Ta2AlC on 4H-SiC(000-1); r²SCAN with HSE06 band edges (remark: this method failed its lab check); electron barrier: 0.16 eV; hole barrier: 2.98 eV
hcp erbium(0001) on a rhombohedral zinc hexafluorostannate (01-12) substrate; r²SCAN+rVV10 (remark: this method failed a lab check: work of separation); work of separation: 5.91 J/m²
cubic gallium arsenide (110) on an α-SrTa2O6(100) substrate; r²SCAN+rVV10; work of separation: 0.94 J/m²; shortest distance across: 2.03 Å; interface dipole: 1.67 eV
WSeS on PtTeSe; r²SCAN+rVV10 with HSE06 band edges; electron barrier from the lower sheet into the upper: 0.515 eV
chalcopyrite copper aluminum ditelluride (110) with a cubic indium phosphide (110) overlayer, fit 3; r²SCAN+rVV10 (remark: this method missed its lab check); valence offset (film less substrate): -0.60 eV; conduction offset (film less substrate): -1.11 eV
P-3m1 Sc2C(0001) on P4/nmm BaZrN2(001); r²SCAN+rVV10; shortest distance across: 4.33 Å; interface dipole: 1.80 eV
lutetium monosilicide on silicon(110), with interfacial Li; DFT (r2SCAN); interface energy: 0.64 J/m²
Fm-3m PbSe(100) on Fm-3m MgO(100); r²SCAN+rVV10 with HSE06 band edges; valence offset (film less substrate): 1.88 eV
cubic aluminum arsenide (110) on a chalcopyrite silver aluminum telluride (101) substrate; r²SCAN+rVV10; work of separation: 0.61 J/m²; shortest distance across: 2.46 Å; interface dipole: 0.05 eV
MgS1−xTex (x = 0.625)/aluminum antimonide interface, coherently strained to (110)-oriented AlSb; HSE06 + SOC (remark: this method failed a lab check: barrier for electrons); electron barrier from the first layer into the second: 0.262 eV
hexagonal niobium diboride (10-11) on a cubic yttrium oxide (110) substrate; r²SCAN+rVV10; shortest distance across: 1.46 Å; interface dipole: 2.06 eV
gallium nitride channel with a La0.7Ti0.3ON0.43 dielectric; r²SCAN with hybrid band edges (remark: a learned potential made the glass); hole barrier: -0.713 eV
PdCoO2 on InGaP2(001); DFT (r2SCAN); interface energy: -1.65 J/m²
indium phosphide channel with a Mg0.6Hf0.4O1.4 dielectric; dielectric-dependent PBE0 (remark: a learned potential made the glass; this method failed its lab check); calculated insulator gap: 6.213 eV
crystalline Nb3Ru/hafnium silicate, interfacial oxygen 4.5 nm⁻²; DFT (r2SCAN) (remark: a learned potential made the glass; this method failed its lab check); effective work function: 4.416 eV
crystalline CdNb on amorphous ZrO2 with 4.5 O/nm² between them; DFT (r2SCAN) (remark: a learned potential made the glass; this method failed its lab check); effective work function: 4.003 eV
SrSi on Si(110), with segregated C; r²SCAN with HSE06 band edges (remark: this method failed its lab check); electron barrier: 0.51 eV; hole barrier: 0.61 eV
Zn-for-In substitution at the TiN/InP interface, TiN(001) ∥ InP(001), areal density 1.43 × 10¹⁴ cm⁻²; DFT (r2SCAN) (remark: a nearly equal site gives another shift; the Fermi level reaches a band edge; an idealized interface; this method failed its lab check on Si and Ge); electron barrier: 0.70 eV; hole barrier: 0.33 eV
tetragonal zinc diphosphide (001) with a tetragonal thorium oxytelluride (001) overlayer; r²SCAN+rVV10 with HSE06 band edges; valence offset (film less substrate): -0.06 eV; conduction offset (film less substrate): -1.65 eV
BaZrO3/BaHf0.5Ti0.5O3 on BaZrO3(001); a dielectric-dependent hybrid + SOC (remark: this method failed a lab check: barrier for electrons); electron barrier from the first layer into the second: -0.806 eV
amorphous Ti0.6Zr0.4O1.22N0.52 on 4H-SiC; dielectric-dependent PBE0 (remark: a learned potential made the glass); calculated insulator gap: 3.256 eV
GaAs1−xPx (x = 0.25)/aluminum arsenide interface, coherently strained to (001)-oriented GaAs; HSE06 + SOC; electron barrier from the first layer into the second: -0.050 eV; hole barrier from the first layer into the second: 0.515 eV; calculated first layer's gap: 1.506 eV; calculated second layer's gap: 1.971 eV
zirconium nitride on InAlAs2(001); r²SCAN with HSE06 band edges (remark: this method failed a lab check: a barrier's change between two contacts on one III–V crystal; this method failed a lab check: a barrier's change between two nitrides or other such compounds on Si or Ge); electron barrier: 0.41 eV; hole barrier: 0.95 eV
largely disordered AlPt on amorphous ZrO2 with 2 O/nm² between them; r²SCAN with HSE06 band edges (remark: a learned potential made the glass; doubtful); hole barrier: 3.957 eV